Relaxed structures from a DFT study of O on N's site at the threading edge (a-type) dislocation in AlN (P63mc)

They can include metastable forms and reference structures, such as a clean host or a free molecule. Learned potentials proposed many of the starting structures, and made any amorphous part.

The defect in the dipole's cell (Al340N339O, charge +1), relaxed in r2SCAN:
680
Lattice="26.4386 0 -0.0002 1.6211 26.9622 -0.0001 0 0 9.9566" pbc="T T T"
Al 21.101 19.136 0.004
Al 18.104 19.384 0.003
Al 19.891 22.089 0.012
N 9 9.066 1.818
N 22.24 16.199 1.838
N 23.629 18.928 1.826
O 19.861 22.087 1.798
N 22.141 0.135 1.901
N 18.877 0.2 1.902
N 25.441 0.23 1.899
N 2.334 0.404 1.897
N 15.55 0.401 1.898
N 5.658 0.585 1.897
N 12.236 0.593 1.899
N 8.95 0.674 1.899
N 20.541 2.822 1.894
N 23.77 2.816 1.895
N 0.602 2.912 1.895
N 17.293 2.919 1.897
N 3.92 3.083 1.897
N 13.987 3.107 1.897
N 7.281 3.299 1.899
N 10.633 3.319 1.9
N 18.991 5.531 1.892
N 22.168 5.476 1.89
N 25.353 5.504 1.891
N 2.138 5.622 1.895
N 15.784 5.664 1.897
N 5.431 5.838 1.903
N 12.496 5.892 1.904
N 8.988 6.252 1.93
N 20.659 8.195 1.882
N 23.722 8.171 1.881
N 26.778 8.25 1.88
N 17.622 8.312 1.883
N 3.345 8.434 1.878
N 14.643 8.507 1.879
N 6.23 8.723 1.855
N 11.778 8.787 1.853
N 22.206 10.878 1.873
N 25.195 10.911 1.872
N 19.23 10.983 1.876
N 1.706 11.088 1.874
N 16.302 11.193 1.879
N 4.61 11.345 1.87
N 13.398 11.416 1.87
N 7.501 11.613 1.855
N 10.497 11.637 1.855
N 20.746 13.628 1.867
N 23.699 13.563 1.861
N 26.622 13.737 1.869
N 17.854 13.891 1.881
N 3.084 13.997 1.874
N 14.932 14.086 1.877
N 6.007 14.224 1.868
N 9.001 14.314 1.867
N 11.999 14.263 1.87
N 25.124 16.355 1.858
N 19.408 16.592 1.885
N 1.558 16.654 1.875
N 16.47 16.766 1.881
N 4.494 16.864 1.875
N 13.515 16.918 1.878
N 7.489 16.979 1.874
N 10.51 16.996 1.875
N 21.063 19.296 1.886
N 26.384 19.295 1.874
N 18.097 19.434 1.883
N 2.889 19.497 1.878
N 5.916 19.624 1.88
N 15.101 19.569 1.886
N 8.984 19.68 1.881
N 12.055 19.66 1.883
N 24.036 21.759 1.904
N 27.37 22.025 1.894
N 4.167 22.2 1.891
N 16.856 22.167 1.894
N 7.364 22.307 1.889
N 10.537 22.337 1.889
N 13.698 22.287 1.891
N 22.085 24.387 1.911
N 25.466 24.494 1.907
N 2.382 24.699 1.898
N 18.717 24.672 1.901
N 5.682 24.87 1.895
N 15.421 24.858 1.897
N 8.94 24.97 1.894
N 12.174 24.967 1.896
Al 18.903 2.023 2.474
Al 22.153 1.958 2.474
Al 25.424 2.035 2.475
Al 2.294 2.198 2.475
Al 15.601 2.206 2.475
Al 5.63 2.387 2.476
Al 12.274 2.403 2.475
Al 8.957 2.49 2.475
Al 20.568 4.628 2.475
Al 23.765 4.619 2.475
Al 0.55 4.708 2.477
Al 17.36 4.725 2.476
Al 3.822 4.872 2.479
Al 14.095 4.903 2.478
Al 7.17 5.085 2.503
Al 10.73 5.119 2.494
Al 19.103 7.331 2.479
Al 22.184 7.274 2.477
Al 25.276 7.301 2.478
Al 1.91 7.414 2.481
Al 16.056 7.462 2.481
Al 4.916 7.606 2.483
Al 13.077 7.658 2.482
Al 7.759 7.917 2.487
Al 10.271 7.96 2.493
Al 20.69 9.985 2.478
Al 23.711 9.96 2.476
Al 26.721 10.041 2.477
Al 17.703 10.11 2.479
Al 3.242 10.23 2.476
Al 14.769 10.31 2.476
Al 6.145 10.502 2.471
Al 11.872 10.559 2.472
Al 9.005 10.764 2.47
Al 22.209 12.652 2.474
Al 25.205 12.686 2.474
Al 19.234 12.767 2.478
Al 1.707 12.878 2.474
Al 16.328 12.996 2.476
Al 4.613 13.134 2.473
Al 13.41 13.202 2.475
Al 7.524 13.363 2.475
Al 10.487 13.385 2.475
Al 23.721 15.314 2.471
Al 20.731 15.39 2.477
Al 26.642 15.514 2.473
Al 17.874 15.693 2.478
Al 3.091 15.789 2.474
Al 14.943 15.874 2.478
Al 6.021 15.997 2.476
Al 11.991 16.034 2.477
Al 9.002 16.081 2.476
Al 22.242 17.91 2.453
Al 25.101 18.11 2.47
Al 1.486 18.445 2.476
Al 19.522 18.408 2.48
Al 4.439 18.647 2.476
Al 16.547 18.55 2.483
Al 13.548 18.699 2.478
Al 7.463 18.758 2.475
Al 10.512 18.774 2.476
Al 22.748 20.433 2.472
Al 25.851 21.024 2.464
Al 18.348 21.186 2.465
Al 2.616 21.265 2.469
Al 5.798 21.404 2.472
Al 12.097 21.444 2.475
Al 15.227 21.35 2.476
Al 8.956 21.463 2.473
Al 23.837 23.569 2.476
Al 20.325 23.766 2.461
Al 27.21 23.805 2.473
Al 4.076 23.984 2.473
Al 17.004 23.957 2.476
Al 7.332 24.096 2.473
Al 10.55 24.129 2.474
Al 13.762 24.079 2.475
Al 22.123 26.26 2.473
Al 25.436 26.311 2.474
Al 2.33 26.491 2.475
Al 18.787 26.478 2.473
Al 5.652 26.663 2.473
Al 15.469 26.659 2.474
Al 8.938 26.77 2.473
Al 12.194 26.769 2.474
N 7.726 7.833 4.341
N 10.3 7.859 4.342
N 9.008 10.734 4.327
N 23.728 15.291 4.344
N 22.237 17.858 4.311
N 25.084 18.101 4.338
N 18.901 2.036 4.386
N 22.151 1.972 4.385
N 25.424 2.058 4.385
N 2.295 2.227 4.385
N 15.602 2.224 4.386
N 5.636 2.415 4.39
N 12.274 2.423 4.39
N 8.96 2.51 4.39
N 20.569 4.636 4.379
N 23.764 4.631 4.379
N 0.547 4.725 4.38
N 17.364 4.735 4.381
N 3.819 4.894 4.385
N 14.103 4.918 4.385
N 7.195 5.123 4.392
N 10.727 5.142 4.392
N 19.108 7.325 4.371
N 22.184 7.273 4.371
N 25.272 7.3 4.37
N 1.898 7.408 4.368
N 16.072 7.448 4.369
N 4.887 7.583 4.361
N 13.111 7.628 4.362
N 20.687 9.975 4.365
N 23.712 9.952 4.364
N 26.727 10.029 4.363
N 17.697 10.092 4.367
N 3.249 10.212 4.363
N 14.766 10.288 4.366
N 6.151 10.475 4.353
N 11.87 10.528 4.352
N 22.205 12.64 4.358
N 19.217 12.746 4.363
N 25.217 12.671 4.357
N 1.723 12.86 4.362
N 16.315 12.974 4.368
N 4.63 13.113 4.361
N 13.4 13.181 4.362
N 7.535 13.344 4.35
N 10.483 13.366 4.351
N 20.711 15.362 4.353
N 26.651 15.5 4.356
N 17.863 15.671 4.369
N 3.102 15.77 4.364
N 14.937 15.86 4.369
N 6.03 15.983 4.361
N 11.986 16.022 4.363
N 9.004 16.071 4.36
N 1.474 18.429 4.366
N 19.509 18.371 4.37
N 16.561 18.548 4.376
N 4.435 18.64 4.369
N 13.554 18.695 4.373
N 7.463 18.756 4.369
N 10.514 18.772 4.37
N 22.638 20.533 4.388
N 25.805 21.037 4.396
N 18.428 21.201 4.36
N 2.597 21.274 4.385
N 5.791 21.413 4.38
N 15.255 21.355 4.383
N 8.958 21.471 4.378
N 12.108 21.45 4.379
N 23.819 23.595 4.402
N 20.349 23.719 4.36
N 27.199 23.829 4.39
N 4.073 24.006 4.385
N 17.025 23.963 4.392
N 7.334 24.115 4.383
N 10.556 24.143 4.383
N 13.774 24.091 4.386
N 22.118 26.266 4.393
N 25.433 26.335 4.391
N 2.33 26.52 4.387
N 18.793 26.491 4.386
N 5.655 26.691 4.387
N 15.475 26.676 4.388
N 8.943 26.792 4.386
N 12.198 26.787 4.387
Al 5.421 5.849 4.94
Al 12.51 5.901 4.936
Al 8.991 6.312 4.861
Al 9.003 9.007 4.94
Al 18.877 0.239 4.965
Al 22.153 0.171 4.963
Al 25.452 0.265 4.963
Al 2.339 0.438 4.964
Al 15.542 0.438 4.965
Al 5.661 0.612 4.962
Al 12.23 0.619 4.963
Al 8.948 0.696 4.961
Al 20.543 2.847 4.962
Al 23.776 2.842 4.962
Al 0.606 2.941 4.961
Al 17.292 2.948 4.961
Al 3.921 3.113 4.959
Al 13.984 3.136 4.959
Al 7.282 3.33 4.953
Al 10.631 3.345 4.953
Al 18.996 5.543 4.96
Al 22.171 5.489 4.961
Al 25.352 5.519 4.96
Al 2.131 5.637 4.956
Al 15.793 5.676 4.955
Al 20.66 8.192 4.964
Al 23.723 8.171 4.963
Al 26.778 8.246 4.963
Al 17.624 8.303 4.964
Al 3.341 8.421 4.963
Al 14.649 8.489 4.963
Al 6.234 8.691 4.954
Al 11.773 8.748 4.954
Al 22.205 10.866 4.966
Al 25.203 10.898 4.965
Al 19.221 10.964 4.966
Al 1.718 11.071 4.963
Al 16.291 11.169 4.964
Al 4.625 11.322 4.961
Al 13.386 11.39 4.962
Al 7.515 11.583 4.959
Al 10.487 11.607 4.96
Al 23.708 13.542 4.966
Al 20.735 13.601 4.968
Al 26.637 13.718 4.963
Al 17.838 13.858 4.965
Al 3.103 13.974 4.962
Al 14.917 14.059 4.966
Al 6.023 14.202 4.963
Al 11.985 14.24 4.964
Al 9.002 14.296 4.962
Al 22.241 16.165 4.96
Al 25.127 16.336 4.963
Al 19.398 16.537 4.966
Al 1.569 16.629 4.964
Al 16.461 16.738 4.972
Al 4.504 16.846 4.966
Al 13.504 16.899 4.969
Al 7.492 16.967 4.965
Al 10.505 16.983 4.966
Al 23.583 18.911 4.962
Al 21.1 19.125 4.993
Al 26.357 19.268 4.972
Al 18.112 19.395 4.986
Al 2.876 19.482 4.971
Al 5.911 19.619 4.968
Al 15.1 19.553 4.975
Al 8.981 19.677 4.967
Al 12.052 19.654 4.969
Al 24.031 21.77 4.973
Al 27.362 22.038 4.97
Al 4.163 22.213 4.968
Al 16.85 22.176 4.981
Al 7.361 22.318 4.966
Al 10.535 22.346 4.967
Al 13.696 22.294 4.971
Al 22.128 24.444 4.968
Al 25.481 24.53 4.968
Al 2.386 24.729 4.967
Al 18.698 24.721 4.977
Al 5.684 24.894 4.965
Al 15.412 24.883 4.971
Al 8.94 24.989 4.964
Al 12.169 24.985 4.966
Al 19.881 22.102 5.113
N 6.23 8.723 6.834
N 11.778 8.787 6.831
N 9 9.066 6.797
N 25.195 10.91 6.85
N 4.61 11.345 6.848
N 13.398 11.416 6.848
N 7.501 11.613 6.833
N 10.496 11.637 6.833
N 20.746 13.625 6.845
N 23.701 13.56 6.839
N 26.621 13.739 6.848
N 6.007 14.224 6.847
N 9 14.314 6.845
N 11.998 14.263 6.848
N 22.244 16.192 6.816
N 25.122 16.359 6.837
N 23.622 18.951 6.821
N 22.144 0.143 6.879
N 18.879 0.208 6.88
N 25.442 0.231 6.878
N 2.334 0.404 6.875
N 15.551 0.404 6.877
N 5.659 0.585 6.876
N 12.237 0.592 6.877
N 8.951 0.673 6.878
N 20.541 2.825 6.873
N 23.771 2.818 6.873
N 0.603 2.913 6.874
N 17.293 2.921 6.875
N 3.92 3.083 6.875
N 13.986 3.108 6.875
N 7.281 3.299 6.878
N 10.633 3.318 6.878
N 18.991 5.532 6.87
N 22.169 5.477 6.868
N 25.353 5.505 6.869
N 2.138 5.622 6.873
N 15.783 5.665 6.875
N 5.431 5.838 6.881
N 12.496 5.892 6.883
N 8.988 6.252 6.908
N 20.659 8.195 6.86
N 23.722 8.171 6.859
N 26.778 8.25 6.859
N 17.621 8.312 6.861
N 3.345 8.434 6.856
N 14.642 8.507 6.857
N 22.206 10.877 6.851
N 19.23 10.982 6.854
N 1.706 11.088 6.852
N 16.301 11.192 6.857
N 17.852 13.887 6.859
N 3.084 13.998 6.852
N 14.932 14.084 6.855
N 19.403 16.578 6.862
N 1.558 16.654 6.854
N 16.468 16.763 6.86
N 4.494 16.865 6.853
N 13.513 16.918 6.856
N 7.489 16.979 6.852
N 10.51 16.996 6.853
N 21.065 19.229 6.861
N 26.383 19.296 6.852
N 18.094 19.425 6.864
N 2.888 19.496 6.857
N 5.916 19.624 6.858
N 15.1 19.567 6.864
N 8.984 19.68 6.859
N 12.055 19.659 6.861
N 24.023 21.763 6.891
N 19.999 22.002 6.891
N 27.365 22.024 6.876
N 4.165 22.2 6.87
N 16.867 22.155 6.877
N 7.363 22.307 6.867
N 10.537 22.337 6.868
N 13.701 22.285 6.87
N 22.101 24.415 6.891
N 25.467 24.497 6.886
N 2.381 24.698 6.876
N 18.727 24.681 6.883
N 5.682 24.869 6.873
N 15.426 24.855 6.878
N 8.94 24.97 6.873
N 12.175 24.966 6.874
Al 6.145 10.502 7.45
Al 9.005 10.764 7.448
Al 23.723 15.311 7.449
Al 22.252 17.9 7.436
Al 25.095 18.119 7.446
Al 22.652 20.46 7.42
Al 25.832 21.023 7.439
Al 18.412 21.188 7.446
Al 2.612 21.264 7.447
Al 5.797 21.404 7.45
Al 23.828 23.576 7.45
Al 20.351 23.719 7.45
Al 17.021 23.948 7.447
Al 22.126 26.265 7.449
Al 18.792 26.477 7.449
Al 18.904 2.026 7.453
Al 22.154 1.961 7.452
Al 25.424 2.036 7.453
Al 2.294 2.198 7.454
Al 15.601 2.207 7.453
Al 5.63 2.387 7.454
Al 12.274 2.402 7.453
Al 8.957 2.489 7.453
Al 20.569 4.629 7.454
Al 23.766 4.62 7.454
Al 0.551 4.708 7.455
Al 17.359 4.726 7.454
Al 3.822 4.872 7.458
Al 14.095 4.903 7.456
Al 7.17 5.085 7.481
Al 10.73 5.118 7.472
Al 19.103 7.331 7.457
Al 22.185 7.274 7.456
Al 25.276 7.301 7.456
Al 1.91 7.414 7.459
Al 16.055 7.462 7.459
Al 4.916 7.606 7.461
Al 13.076 7.658 7.46
Al 7.759 7.917 7.465
Al 10.271 7.96 7.471
Al 20.69 9.985 7.456
Al 23.711 9.96 7.454
Al 26.722 10.041 7.455
Al 17.703 10.11 7.457
Al 3.242 10.231 7.454
Al 14.768 10.309 7.455
Al 11.871 10.558 7.451
Al 22.209 12.651 7.452
Al 25.206 12.685 7.452
Al 19.233 12.765 7.456
Al 1.707 12.879 7.452
Al 16.326 12.994 7.455
Al 4.613 13.134 7.451
Al 13.41 13.201 7.453
Al 7.524 13.363 7.453
Al 10.487 13.385 7.454
Al 20.732 15.387 7.454
Al 26.64 15.517 7.451
Al 17.871 15.688 7.457
Al 3.09 15.789 7.453
Al 14.942 15.874 7.456
Al 6.02 15.997 7.454
Al 11.99 16.034 7.455
Al 9.002 16.081 7.454
Al 1.484 18.446 7.454
Al 19.517 18.393 7.455
Al 4.439 18.648 7.454
Al 16.549 18.55 7.458
Al 13.547 18.699 7.456
Al 7.463 18.758 7.453
Al 10.511 18.774 7.454
Al 15.237 21.349 7.451
Al 12.099 21.444 7.452
Al 8.956 21.463 7.451
Al 27.207 23.805 7.451
Al 4.076 23.983 7.451
Al 7.332 24.096 7.451
Al 10.551 24.128 7.452
Al 13.766 24.077 7.453
Al 25.435 26.313 7.452
Al 2.33 26.491 7.453
Al 5.652 26.663 7.452
Al 15.473 26.657 7.452
Al 8.939 26.77 7.452
Al 12.195 26.769 7.452
N 19.108 7.326 9.349
N 22.184 7.273 9.349
N 25.272 7.301 9.348
N 1.898 7.408 9.346
N 16.072 7.448 9.347
N 4.887 7.583 9.34
N 13.111 7.629 9.34
N 7.726 7.833 9.319
N 10.3 7.859 9.32
N 20.687 9.975 9.344
N 23.712 9.952 9.342
N 26.728 10.029 9.342
N 17.697 10.092 9.345
N 3.249 10.212 9.341
N 14.766 10.288 9.344
N 6.151 10.475 9.331
N 11.87 10.528 9.331
N 9.008 10.734 9.305
N 22.205 12.64 9.337
N 19.217 12.745 9.341
N 25.217 12.671 9.336
N 1.723 12.86 9.34
N 16.315 12.973 9.346
N 4.629 13.113 9.339
N 13.399 13.181 9.341
N 7.535 13.344 9.329
N 10.483 13.366 9.329
N 23.728 15.291 9.322
N 20.712 15.362 9.331
N 26.651 15.501 9.334
N 17.863 15.67 9.349
N 3.101 15.771 9.342
N 14.935 15.858 9.347
N 6.03 15.983 9.339
N 11.985 16.022 9.341
N 9.004 16.071 9.338
N 22.235 17.858 9.298
N 25.083 18.102 9.314
N 1.472 18.43 9.344
N 4.434 18.64 9.347
N 7.463 18.756 9.347
N 10.513 18.772 9.348
N 18.901 2.038 9.365
N 22.153 1.975 9.364
N 25.425 2.059 9.363
N 2.295 2.227 9.363
N 15.602 2.226 9.364
N 5.636 2.415 9.368
N 12.274 2.423 9.368
N 8.96 2.51 9.369
N 20.569 4.637 9.358
N 23.765 4.632 9.358
N 0.547 4.725 9.358
N 17.364 4.735 9.36
N 3.819 4.894 9.363
N 14.103 4.919 9.364
N 7.195 5.123 9.37
N 10.727 5.142 9.37
N 19.508 18.369 9.351
N 16.555 18.543 9.355
N 13.552 18.694 9.351
N 22.585 20.55 9.367
N 25.793 21.035 9.374
N 18.406 21.186 9.377
N 2.594 21.273 9.363
N 5.791 21.413 9.358
N 12.106 21.45 9.358
N 15.25 21.354 9.362
N 8.957 21.471 9.356
N 23.816 23.6 9.382
N 20.356 23.751 9.386
N 27.198 23.829 9.369
N 4.072 24.006 9.364
N 17.028 23.962 9.369
N 7.333 24.115 9.361
N 10.556 24.143 9.361
N 13.774 24.091 9.364
N 22.121 26.274 9.374
N 25.433 26.336 9.369
N 2.329 26.52 9.365
N 18.791 26.497 9.365
N 5.655 26.691 9.365
N 15.475 26.677 9.366
N 8.943 26.792 9.365
N 12.198 26.787 9.365
Al 8.991 6.312 9.839
Al 18.878 0.241 9.941
Al 22.154 0.173 9.94
Al 25.452 0.265 9.941
Al 2.339 0.438 9.942
Al 15.541 0.44 9.942
Al 5.661 0.612 9.94
Al 12.23 0.619 9.94
Al 8.948 0.696 9.939
Al 20.543 2.848 9.94
Al 23.777 2.842 9.94
Al 0.606 2.941 9.939
Al 17.292 2.949 9.939
Al 3.921 3.113 9.938
Al 13.984 3.137 9.937
Al 7.282 3.33 9.931
Al 10.63 3.345 9.931
Al 18.996 5.543 9.938
Al 22.171 5.489 9.939
Al 25.353 5.519 9.938
Al 2.131 5.637 9.934
Al 15.793 5.676 9.933
Al 5.421 5.849 9.918
Al 12.51 5.901 9.915
Al 20.66 8.192 9.942
Al 23.723 8.171 9.942
Al 26.778 8.246 9.941
Al 17.624 8.303 9.942
Al 3.341 8.421 9.941
Al 14.649 8.489 9.941
Al 6.234 8.691 9.932
Al 11.773 8.748 9.932
Al 9.003 9.007 9.918
Al 22.205 10.866 9.944
Al 25.203 10.898 9.943
Al 19.222 10.964 9.945
Al 1.718 11.071 9.942
Al 16.291 11.169 9.942
Al 4.625 11.322 9.939
Al 13.386 11.39 9.941
Al 7.515 11.583 9.937
Al 10.487 11.607 9.938
Al 23.708 13.542 9.944
Al 20.735 13.601 9.946
Al 26.637 13.719 9.941
Al 17.838 13.858 9.943
Al 3.103 13.974 9.941
Al 14.916 14.058 9.944
Al 6.023 14.202 9.941
Al 11.985 14.24 9.943
Al 9.002 14.296 9.94
Al 22.241 16.163 9.94
Al 25.126 16.337 9.941
Al 19.399 16.538 9.943
Al 1.569 16.63 9.943
Al 16.459 16.735 9.949
Al 4.503 16.846 9.944
Al 13.503 16.898 9.947
Al 7.491 16.967 9.944
Al 10.505 16.983 9.944
Al 23.58 18.916 9.925
Al 2.875 19.482 9.949
Al 5.91 19.619 9.947
Al 8.98 19.677 9.946
Al 12.051 19.653 9.947
Al 24.02 21.773 9.937
Al 27.359 22.037 9.944
Al 4.162 22.213 9.945
Al 7.361 22.318 9.944
Al 10.534 22.346 9.945
Al 13.693 22.294 9.947
Al 22.132 24.455 9.944
Al 25.48 24.53 9.945
Al 2.386 24.728 9.945
Al 18.695 24.729 9.948
Al 5.684 24.894 9.943
Al 15.412 24.884 9.944
Al 8.939 24.989 9.943
Al 12.169 24.985 9.943
Al 26.354 19.267 9.95
Al 15.098 19.553 9.952
Al 16.839 22.177 9.952
